Calculated properties

Crystal	Space group	Method	Remark	Heat of formation [eV per atom]
Se5SnZn4	#139	GGA-PBEsol	-	-0.38
Co2Cu3Pt3	#6	rVV10	doubtful: it includes the strain energy of another functional's geometry	0.03
NbSi4Zr5	#83	GGA-PBEsol	-	-0.94
CuGaMg4	#97	PET-OMAD-S (machine-learned potential)	-	-0.12
SrCaLa4O8	Amm2	SevenNet-l3i5 (machine-learned potential)	-	-3.17
AsCrPt5	#123	PET-OMat-S (machine-learned potential)	-	-0.23
Ga4Mg3Pt2	#12	PET-OMat-S (machine-learned potential)	-	-0.54
C12H24N2Se2	#2	SevenNet-l3i5+D3(BJ) (machine-learned potential)	-	-0.15
ordered RbCd0.5Zn0.5F3	#225	GGA-PBEsol	-	-2.48
In3Y3Zn2	#189	GGA-PBEsol	-	-0.46
Y2ZrIr3	P4/mmm	LAK	-	-0.98
F3HLi4	#221	HSE	-	-2.41